Simulation summary

Formula  System  Theory  Remark  Shortest adsorbate–surface C–Ir distance [angstrom]  Maximum change in C–H bond length upon adsorption [angstrom]  Maximum change in Ru–C bond length upon adsorption [angstrom]  Largest adsorption-induced change in C-C bond length [angstrom]
Ru(EtCp)2 adsorbed on bare Ir(111)  coverage 0.98 per nm², intact  r2SCAN+rVV10  partly dissociated, with a bond stretched by over 18%; at best metastable, as a reacted form is lower in r2SCAN+rVV10  2.08  0.253  0.044  0.040